intermediate formed when TaF₅ undergoes gas-phase ligand exchange with BCl₃ to yield TaClF₄ and BCl₂F, singlet, with both the old and the new bonds / r2SCAN-D4//ωB97X-D3(BJ) (remark: not checked against measurements) / enthalpy at 298 K relative to the separated reactants -25.9 kJ/mol
decomposition of adsorbed CCN to adsorbed CN and adsorbed atomic carbon on Al/Sc-terminated Al₃Sc(111) / optB88-vdW//rev-vdW-DF2 (remark: the same calculation in rev-vdW-DF2 missed its lab check) / activation barrier from the adsorbed reactant 1.46 eV
Pca2₁ ZrO₂ with 3.12% Ba on cation sites, compensated by vacancies on 1.56% of O sites, stress-free, one quasi-random Zr31BaO63 cell / DFT (PBEsol) (remark: not checked against measurements) / Hill bulk modulus 192 GPa / Hill shear modulus 96 GPa
reaction MoH2(cyclo[CCHCHCHCH])(Cp)* → MoH2(Cp)* + cyclo[CCHCHCHCH]* on Mo(110) / RPBE//rev-vdW-DF2 / activation barrier from the adsorbed reactant 0.79 eV
aqueous Si-Ge scission with HF as the etching species (SiH(GeH₃)(SiH₃)-GeH₃ cluster for SiGe), 3 further explicit waters, etchant at 1 mol/L, associative path / ωB97M-V/C-PCM//B3LYP-D4 (remark: this method missed its lab check; the change with temperature is unreliable; ωB97M-V's barriers for Ge and SiGe are far above those from measured etch rates) / log10 of the Eyring rate per bond in s⁻¹ (80 °C, 1 mol/L of etchant) -6.1
InGaZnO₄ in the amorphous state, In atom (bonded to 5 O; to 6 O without the defect; 2.24 Å from the defect) at an O vacancy (charge 0; the missing O was bonded to 3 In and 1 Ga; nearest metals In at 1.8 Å, In at 2.0 Å, In at 2.2 Å, Ga at 2.4 Å and Ga at 3.3 Å) / r2SCAN meta-GGA (remark: such values missed their lab check, which had only other elements; a learned potential made the glass) / quadrupole coupling C_Q of ¹¹⁵In 104 MHz / field-gradient asymmetry η 0.56
intermediate formed when TiF₄ undergoes gas-phase ligand exchange with AlH(CH₃)₂ to yield TiHF₃ and Al(CH₃)₂F, singlet, with both the old and the new bonds / ωB97X-D3(BJ) / entropy at 298 K and 1 bar relative to the separated reactants -161.9 J/(mol K) / Ti-Al distance (additional bond between the two reactants) 2.88 Å / Ti-Al Mayer bond order (additional bond between the two reactants) 0.21 / total Hirshfeld charge on the first reactant's atoms -0.10 e
zincblende Ge₀.₅Si₀.₅, Sn dopant on a Ge site (Sn(Ge)), ordered model, neutral, 1e20 defects/cm³ / PBEsol (partly with r2SCAN force constants) + T-matrix and Boltzmann transport (remark: the same calculation in r2SCAN missed its lab check; the real, disordered material conducts heat much less well) / reduction of the lattice thermal conductivity at 300 K 41 % / added thermal resistivity at 300 K 6.3 m K/kW
molybdenum nickel boride (Mo₃NiB₃) in Cmcm, r2SCAN structure, axes a < b < c / HSE06 + Boltzmann transport with a constant relaxation time (remark: the same calculation in r2SCAN missed its lab check on Hall coefficients for a constant mean free path) / ordinary weak-field Hall coefficient at 295 K (negative if electron-like) (field along a) -3.54 ×10⁻¹⁰ m³/C / ordinary weak-field Hall coefficient at 295 K (negative if electron-like) (field along b) -2.12 ×10⁻¹⁰ m³/C / ordinary weak-field Hall coefficient at 295 K (negative if electron-like) (field along c) -4.53 ×10⁻¹⁰ m³/C / ordinary weak-field Hall coefficient at 295 K (negative if electron-like) (averaged over directions) -3.40 ×10⁻¹⁰ m³/C
the reaction TaI2* + H* → TaI* + HI* on Si-terminated TaSi2(10-12) / RPBE//rev-vdW-DF2 (remark: the surface itself rearranges) / activation barrier from the separately adsorbed reactants 0.96 eV
amorphous mixed oxide of indium, gallium and zinc in the atomic proportions 3:1:1, O atom (bonded to 2 Ga at 1.78 to 1.80 Å), defect-free, quenched sample 3 / r2SCAN meta-GGA (remark: such values missed their lab check; a learned potential made the glass; the sign means little, as η is near 1) / quadrupole coupling C_Q of ¹⁷O -5.12 MHz / field-gradient asymmetry η 1
cobalt disilicide in Fm3̄m, dissolved Ni, rich limits set by the pure elements or spontaneous vacancies, ignoring other compounds / RPBE on r2SCAN geometries (remark: not checked against measurements) / equilibrium activation energy of diffusion as an interstitial, from its most stable site (Co-rich) 2.63 eV / equilibrium activation energy of diffusion as an interstitial, from its most stable site (Si-rich) 3.23 eV